Calculated properties

harmonic transition-state theory on rev-vdW-DF2 gives the reaction Rh(CH2CHCHCH2)(Cp)* → Rh(CH2CHCHCH)(Cp)* + H* on Rh(111) precovered with 12.7 H per nm² (1.57 nm² cell) (remark: this method missed its lab check on clean surfaces' barriers; an adsorbate's ring lies on the surface, and has nearly left its metal; an adsorbed state may be short-lived; may be too fast, as any rise to the separated fragments isn't counted) a log10 of the forward rate constant in s⁻¹ (200 °C) of 2.3, a log10 of the forward rate constant in s⁻¹ (300 °C) of 4.1 and a log10 of the forward rate constant in s⁻¹ (400 °C) of 5.4. harmonic transition-state theory on RPBE//rev-vdW-DF2 predicts that the reaction RuO(cymene)* → RuO* + cymene* on Ru(10-15) (cymene: p-cymene) (remark: a bond is so stretched that an adsorbate may be little more than its pieces) has a log10 of the forward rate constant in s⁻¹ (200 °C) of 12.0, a log10 of the forward rate constant in s⁻¹ (300 °C) of 12.1 and a log10 of the forward rate constant in s⁻¹ (400 °C) of 12.2.